Calculated properties

Si vacancy with added 4 H near the interface of SiO2 on the polar faces of 4H-SiC, d = 0.7 Å into 4H-SiC, interface 1: SiO2/Si-face 4H-SiC(0001); HISS (remark: one site in one model; shallow levels aren't counted); stable charge state q for all Fermi levels in the 4H-SiC gap: 0.00 e